DFT results

When the Al2Ge2O7(010) surface (P21/c, no. 14) (4.8 Å thick) is calculated with DFT-PBEsol, the γ_surf is 0.71 J m⁻². We ran Stillinger-Weber (force field) on the CdHg2ZnS4(11-20) surface (P3m1, no. 156) (10.1 Å thick) and found that its γ_surf is 0.81 J m⁻². When the Cu3AsTe4(010) surface (Pmn21, no. 31) (14.3 Å thick) is calculated with DFT-r2SCAN, the γ_surf is 0.27 J m⁻². When the La2PdZn(110) surface (P21/m, no. 11) (10.6 Å thick) is calculated with DFT-PBEsol, the γ_surf is 1.12 J m⁻². We ran DFT-PBEsol on the (010) surface of MgZn2S3 (Imm2) (11.6 Å film) and found that its γ_surf is 0.52 J m⁻². We ran DFT-HSE06 on the BaFeRhAs2(100) surface (I-4m2, no. 119) (6.0 Å thick) (remark: doubtful: it includes the strain energy of another functional's geometry) and found that its γ_surf is 0.33 J m⁻². When the (010) surface of ScZrGa4 (Imm2) (6.6 Å film) is calculated with rev-vdW-DF2 (remark: doubtful: it includes the strain energy of another functional's geometry), the γ_surf is 1.65 J m⁻². We ran r2SCAN+D3(BJ)-ATM on the NbPdSi(010) surface (Pnma, no. 62) (9.4 Å thick) and found that its γ_surf is 2.73 J m⁻². When the Ti2Te3(010) surface (C2/m, no. 12) (5.6 Å thick) is calculated with DFT-PBEsol, the γ_surf is 0.86 J m⁻². We ran EAM (force field) on the Ti2TaMo3(110) surface (P4mm, no. 99) (4.4 Å thick) and found that its γ_surf is 1.83 J m⁻². When the KNCO(11-20) surface (R3m, no. 160) (10.4 Å thick) is calculated with PET-OMAD-S (machine-learned potential), the γ_surf is 0.18 J m⁻². We ran r2SCAN+D3(BJ)-ATM on the YScCu(110) surface (I4mm, no. 107) (14.1 Å thick) and found that its γ_surf is 1.26 J m⁻². We ran SOGGA on the CdHg2Zn2Se5(11-20) surface (R3m, no. 160) (8.4 Å thick) (remark: doubtful: it includes the strain energy of another functional's geometry) and found that its γ_surf is 0.25 J m⁻². We ran DFT-r2SCAN on the RbCdIrCl6(11-20) surface (P312, no. 149) (13.0 Å thick) and found that its γ_surf is 0.39 J m⁻². When the MgPtAgGa(110) surface (F-43m, no. 216) (8.9 Å thick) is calculated with DFT-HSE06 (remark: doubtful: it includes the strain energy of another functional's geometry), the γ_surf is 0.85 J m⁻². We ran rev-vdW-DF2 on the (100) surface of Rh2Pt (I4/mmm) (9.5 Å film) (remark: doubtful: it includes the strain energy of another functional's geometry) and found that its γ_surf is 2.71 J m⁻².